Calculated properties

Q: What does r2SCAN with spin–orbit coupling give for negative charge carriers (e⁻) in rhombohedral BiSiSe₃ [R3̄] (remark: The undoped crystal's own electrons and holes change the coefficient by 10 μV/K or more up to 10¹⁸ per cm³ at 600 K and up to 10¹⁹ at 900 K, and the second set's often at heavier doping and lower temperature too. Those values hang on the gap, and on giving electrons and holes the same relaxation time. r2SCAN usually makes a gap too narrow. HSE06 gives these bands a gap of 0.72 eV)?
A: The S (900 K, doping 1e+18 cm⁻³) is -169 μV/K, the S (900 K, doping 1e+19 cm⁻³) is -327 μV/K, the S (900 K, doping 1e+20 cm⁻³) is -188 μV/K and the S (900 K, doping 1e+21 cm⁻³) is -90 μV/K.

Task: estimate the HSE06 with spin–orbit coupling result for holes in monoclinic Sc₃YO₆ [P2₁/m].
Answer: S (900 K, doping 1e+18 cm⁻³) 685 μV/K, S (900 K, doping 1e+19 cm⁻³) 487 μV/K, S (900 K, doping 1e+20 cm⁻³) 290 μV/K and S (900 K, doping 1e+21 cm⁻³) 104 μV/K

Task: estimate the HSE06 with spin–orbit coupling result for negative charge carriers (e⁻) in rhombohedral ZrLi₂TeO₆ [R3].
Answer: S (900 K, doping 1e+18 cm⁻³) -700 μV/K, S (900 K, doping 1e+19 cm⁻³) -502 μV/K, S (900 K, doping 1e+20 cm⁻³) -307 μV/K and S (900 K, doping 1e+21 cm⁻³) -131 μV/K

Q: What does HSE06 with spin–orbit coupling give for holes in CuBSeS [I212121]?
A: The S (900 K, doping 1e+18 cm⁻³) is 734 μV/K, the S (900 K, doping 1e+19 cm⁻³) is 537 μV/K, the S (900 K, doping 1e+20 cm⁻³) is 345 μV/K and the S (900 K, doping 1e+21 cm⁻³) is 176 μV/K.

Task: estimate the HSE06 with spin–orbit coupling result for holes in B2 IrSc [Pm3̄m].
Answer: S (900 K, doping 1e+18 cm⁻³) 24 μV/K, S (900 K, doping 1e+19 cm⁻³) 25 μV/K, S (900 K, doping 1e+20 cm⁻³) 31 μV/K and S (900 K, doping 1e+21 cm⁻³) 57 μV/K

Q: What does r2SCAN with spin–orbit coupling give for negative charge carriers (e⁻) in orthorhombic Th₂B₂C₃ [Pnnm] (remark: The undoped crystal's own electrons and holes change the coefficient by 10 μV/K or more up to 10²¹ per cm³ at 300 K, up to 10²¹ at 600 K and up to 10²¹ at 900 K, and the second set's often at heavier doping and lower temperature too. Those values hang on the overlap, and on giving electrons and holes the same relaxation time. r2SCAN can close a real gap. HSE06 gives these bands no gap)?
A: The S (900 K, doping 1e+18 cm⁻³) is -33 μV/K, the S (900 K, doping 1e+19 cm⁻³) is -33 μV/K, the S (900 K, doping 1e+20 cm⁻³) is -34 μV/K and the S (900 K, doping 1e+21 cm⁻³) is -35 μV/K.

Task: estimate the HSE06 with spin–orbit coupling result for electrons in Li2ZnSnSe4 [Pc].
Answer: S (900 K, doping 1e+18 cm⁻³) -610 μV/K, S (900 K, doping 1e+19 cm⁻³) -416 μV/K, S (900 K, doping 1e+20 cm⁻³) -246 μV/K and S (900 K, doping 1e+21 cm⁻³) -113 μV/K

Task: estimate the HSE06 with spin–orbit coupling result for negative charge carriers (e⁻) in tetragonal RhNiAs [P4/nmm].
Answer: S (900 K, doping 1e+18 cm⁻³) -15 μV/K, S (900 K, doping 1e+19 cm⁻³) -15 μV/K, S (900 K, doping 1e+20 cm⁻³) -15 μV/K and S (900 K, doping 1e+21 cm⁻³) -14 μV/K

Task: estimate the HSE06 with spin–orbit coupling result for holes in tetragonal Ga₂TeS₂ [I4₁md].
Answer: S (900 K, doping 1e+18 cm⁻³) 782 μV/K, S (900 K, doping 1e+19 cm⁻³) 584 μV/K, S (900 K, doping 1e+20 cm⁻³) 387 μV/K and S (900 K, doping 1e+21 cm⁻³) 197 μV/K

Task: estimate the r2SCAN+U with spin–orbit coupling result for negative charge carriers (e⁻) in rhombohedral NiO₂ [R3̄m].
Answer: S (900 K, doping 1e+18 cm⁻³) -791 μV/K, S (900 K, doping 1e+19 cm⁻³) -597 μV/K, S (900 K, doping 1e+20 cm⁻³) -400 μV/K and S (900 K, doping 1e+21 cm⁻³) -212 μV/K

Q: What does r2SCAN with spin–orbit coupling give for holes in orthorhombic MgNaH₃ [Pnma]?
A: The S (900 K, doping 1e+18 cm⁻³) is 740 μV/K, the S (900 K, doping 1e+19 cm⁻³) is 542 μV/K, the S (900 K, doping 1e+20 cm⁻³) is 348 μV/K and the S (900 K, doping 1e+21 cm⁻³) is 182 μV/K.

Task: estimate the r2SCAN with spin–orbit coupling result for holes in monoclinic BiNdBa₂O₆ [C2/m].
Answer: S (900 K, doping 1e+18 cm⁻³) 891 μV/K, S (900 K, doping 1e+19 cm⁻³) 693 μV/K, S (900 K, doping 1e+20 cm⁻³) 495 μV/K and S (900 K, doping 1e+21 cm⁻³) 299 μV/K